Computed values

According to r2SCAN meta-GGA, WNi8 (No. 139) (remark: without LO-TO splitting) has a maximum zone-center phonon frequency (no LO-TO splitting) of 297 cm⁻¹.
At the r2SCAN meta-GGA level, HfNb3Zn4 (No. 139) (remark: without LO-TO splitting) shows a maximum zone-center phonon frequency (no LO-TO splitting) of 251 cm⁻¹.
According to DFT (PBEsol), Sr2Ru4Si3Ge (Amm2) (at 10 GPa) (remark: without LO-TO splitting) has a maximum zone-center phonon frequency (no LO-TO splitting) of 428 cm⁻¹.
According to GFN1-xTB (tight binding), TiS (No. 187) (remark: without LO-TO splitting) has a maximum zone-center phonon frequency (no LO-TO splitting) of 288 cm⁻¹.